DFT results

(010) orthorhombic magnesium germanium nitride surface, 6.6 Å thick layer by DFT-PBE -> electron affinity 3.36 eV
berndtite (tin(IV) sulfide) (P-3m1), sheet, N = 4 layers by HSE06@PBE -> electron affinity 4.99 eV [experiment: SnS2 (P-3m1): electron affinity = 4.24 eV]
(11-20) ordered HgS0.5Se0.5 surface (P3m1), 4.3 Å thick layer by PBE+D4 -> electron affinity 4.15 eV
(100) γ-TaNO surface, 12.4 Å thick layer by DFT (LDA) -> electron affinity 4.93 eV